DFT results

- MoO(C$_6$H$_6$)* fragmentation step giving MoO* + C$_6$H$_6$* on an Mo(321) slab: harmonic transition-state theory on rev-vdW-DF2 (remark: this method missed its lab check on barriers; an adsorbate's ring lies on the surface, and has nearly left its metal; no saddle was found on the path) log10(k$_f$/s⁻¹) at 200 °C 9.1, log10(k$_f$/s⁻¹) at 300 °C 9.9, log10(k$_f$/s⁻¹) at 400 °C 10.6
- fluorinated (0001)-oriented alpha-phase Al$_2$O$_3$, fluorine areal density 10.2×10¹⁴ cm⁻², ligand transfer F* + AlCl(CH3)2 → CH3* + AlFCl(CH3), which hands CH3 to a top Al atom (originally bonded to 2 O and 2 F), surface unit cell of 1.37 nm²: rev-vdW-DF2//r2SCAN+rVV10 (remark: not checked against measurements; the starting site has a lower form) E(most strongly bound state found) − E(separated reactants) -1.94 eV, reaction energy from the most strongly bound state found to the separated products 1.63 eV
- Ga–O scission reaction between H$_3$PO$_4$ and a water-solvated gallium silicate cluster (Ga(OH)$_2$(H$_2$O)-OSi(OH)$_3$), 3 additional explicit H₂O, etchant at 1 mol L⁻¹, path starting with binding of the new group at the metal center: ωB97M-V/C-PCM//B3LYP-D4 (remark: this method missed its lab check; includes the metal's uptake of water; the metal may hold too few waters; forms with a further bridge, which can be much lower, were left out) G(reactant complex) − G(separated reactants) at 25 °C -30.3 kJ mol⁻¹, ΔG of the first intermediate (bond unbroken, new non-aqua ligand on the metal) vs. separated reactants at 25 °C 1.3 kJ mol⁻¹, relative Gibbs energy of TS2 (hydrogen transfer, 25 °C, separated reactants as zero) 4.7 kJ mol⁻¹, Gibbs free energy of the second intermediate (bond intact, new non-water ligand on the metal) relative to the separated reactants at 25 °C -37.2 kJ mol⁻¹, relative Gibbs energy of IM3 (bond unbroken, new non-aqua ligand on the metal center, separated reactants = 0, 25 °C) -23.6 kJ mol⁻¹, Gibbs free energy of the fourth transition state (Ga-O bond cleavage) relative to the separated reactants at 25 °C -13.3 kJ mol⁻¹
- F-terminated bixbyite In$_2$O$_3$(111) (3.4 F nm⁻²), ligand transfer F* + SnCl4 → Cl* + SnFCl3, which hands Cl to a top In atom (originally bonded to 3 O and 3 F), surface unit cell of 1.78 nm²: rev-vdW-DF2//r2SCAN+rVV10 (remark: r2SCAN+rVV10 missed its lab check on barriers; a higher saddle may lie on the way; the barrier may be largely the molecule's release from another site) saddle-point energy relative to the separated reactants -0.17 eV, reverse reaction barrier with the products still adsorbed 0.88 eV
- V_W near the h-BN/1L-WSe$_2$ interface, 3.2 Å into monolayer WSe$_2$ from interface 2, site bonded to 6 Se: HSE06+D3(BJ) (remark: one site in one model; includes a wider rearrangement of the stack; the carrier is trapped on other atoms nearby; not converged with the cell's size; this method missed its lab check) transition level above valence band of h-BN (-1/-2) 2.75 eV, transition level below conduction band of h-BN (-1/-2) 2.78 eV
- monoclinic HfO$_2$(-111) hydroxylated to 2.3 bridged and 2.3 terminal OH groups/nm², S atom (bonded to O and Cl, and to O of the surface; accepting an H bond from O) of intact adsorbed SOCl2, θ = 0.76 nm⁻²: r2SCAN on r2SCAN+rVV10 geometries (remark: partly dissociated, with a bond stretched by over 18%; at best metastable, as a reacted form is lower; less sure, as electrons probably drifted into a level that the hole pulls down) final-state partial charge on S from Bader analysis, including the charge of the core hole 1.68 e, adsorbate Bader electron gain in the core-hole state (overstates charge transfer) 0.64
- WSe2, recoiling W atom, 2H polytype, bonded to 6 Se, 150-atom cell at 0 K, at r2SCAN+rVV10's lattice, kicked along [0.69 0.31 -1 -0.51], 31° from pointing at a bonded neighbour, on a line that passes 1.3 Å from the Se atom 2.2 Å ahead: r2SCAN molecular dynamics (remark: not checked against measurements) displacement threshold energy E$_d$ for creating a stable defect of any kind 26.0 eV, E$_d$ (Frenkel defect, not necessarily of the primary knock-on atom) 26.0 eV
- the reaction HI* → H* + I* on Rh(111) precovered with 11.9 F per nm², 1.01 nm² cell: harmonic transition-state theory on optB88-vdW//rev-vdW-DF2 (remark: the same calculation in rev-vdW-DF2 missed its lab check on clean surfaces' barriers; any barrier to entering the layer is left out; no saddle, as the path falls straight to the products) log10 of the reactive sticking coefficient at 300 °C, neglecting site blocking by the layer -0.1
- alpha-cristobalite SiO$_2$ (101) surface carrying 4.9 × 10¹⁴ single silanols/cm², band of the O-H stretch of weakly hydrogen-bonded OH bonded to Si (the lower in wavenumber of 2 such; one mode per cell) at the reacting site before the step O-H* + Hf(MeCp)2Me(OMe) → O-Hf(MeCp)2(OMe)* + CH4, 1.6 nm² supercell: r2SCAN+rVV10 (remark: such values missed their lab check in r2SCAN+rVV10; rough for a hydrogen-bonded group) anharmonic wavenumber ν̃_anh (Morse approximation) 3500 cm⁻¹
- Al(CH$_3$)$_2$* + ZrF$_4$* → Al(CH$_3$)$_2$F* + ZrF$_3$* on the Al-terminated (110) surface of D0₂₃ ZrAl$_3$: harmonic transition-state theory on optB88-vdW//rev-vdW-DF2 (remark: the same calculation in rev-vdW-DF2 missed its lab check on barriers; the saddle has no imaginary mode on a rigid slab) log10 k$_{fwd}$ (s⁻¹ per site, unit coverages) at 200 °C 6.4, log10 k$_{fwd}$ (s⁻¹ per site, unit coverages) at 300 °C 7.5, log10 k$_{fwd}$ (s⁻¹ per site, unit coverages) at 400 °C 8.3, base-10 logarithm of the per-site reverse rate constant in s⁻¹ at 300 °C and unit coverages 11.3
- reaction Al(iPr-amd)Cl* → AlCl* + iPr-amd* on Al/Cu-terminated θ-CuAl2(101), iPr-amd: N,N'-diisopropylacetamidinate: r2SCAN+rVV10//rev-vdW-DF2 (remark: this method puts whole depositions too far uphill) ΔE$_r$ (each adsorbed species calculated separately) 0.52 eV
- aluminum (111) (clean starting surface, added fluorine coverage 4.8 nm⁻²), recoil ejection of AlF from the surface, single trajectory, recoil energy 9.877 eV, whole AlF group kicked along the outward surface normal, 3 Al–F bonds to the surface, group's Al atom 1.63 Å below the topmost atom, 0.83 nm² cell, 0 K: r2SCAN molecular dynamics ΔE$_{pot}$ at 8.36 fs 1.79 eV, ΔE$_{pot}$ at 19.22 fs 4.75 eV, ΔE$_{pot}$ at 31.78 fs 6.76 eV, ΔE$_{pot}$ at 54.12 fs 5.09 eV, ΔE$_{pot}$ at 79.72 fs 6.01 eV
- nitrogen on the oxygen site with added hydrogen near the interface of a-SiO$_2$ on a-InGaZnO$_4$, distance from interface 1 into the amorphous InGaZnO$_4$: 3.0 Å: HISS (remark: one site in one model; includes a wider rearrangement of the stack; the passivant doesn't stay bonded at the defect; not checked against measurements) hydrogen binding energy (positive when bound, relative to the free atom) for a charge-conserving reaction at q = +2 4.19 eV
- CO-precovered Ru(0001) (5.9 CO per nm²) with adsorbed O$_2$, 1.02 nm² surface supercell: r2SCAN+rVV10//rev-vdW-DF2 (remark: the same calculation in rev-vdW-DF2 missed its lab check on clean surfaces; an adsorbed state may be short-lived) energy of adsorption (negative = exothermic) -2.21 eV
- PtAl (P2$_1$3), free-standing (100) slab, 1.22 nm thick,, 10 atomic planes, top and bottom Al/Pt-terminated and truncated 0.92 Å above the next Al/Pt plane, ordered F adatoms on the top face at a coverage of 4.2 nm⁻², 300 K, in-plane transport along the better-conducting <100> axis: PBEsol + non-self-consistent spin-orbit coupling on rescaled r2SCAN geometries (remark: not checked against measurements) width-normalized ballistic conductance 4.05 G₀/nm, ballistic electrical conductance divided by cross-section area 0.258 ×10¹⁵ S/m², ratio of ballistic conductance per cross-sectional area to that of the bulk 1.31, conductivity relative to bulk at the same constant relaxation time 1.12, ballistic conductance relative to the clean film along the same crystal direction 0.871
- reaction Ti(N(CH3)2)3(Cp)* → Ti(N(CH3)2)3* + (Cp)* on Si-terminated C49-TiSi2(021) (axes a < c < b): harmonic transition-state theory on RPBE//rev-vdW-DF2 (remark: only an estimate, as no saddle converged) base-10 logarithm of the per-site reverse rate constant in s⁻¹ at 300 °C and unit coverages 2.4, base-10 logarithm of the reactive sticking coefficient at 300 °C -23.0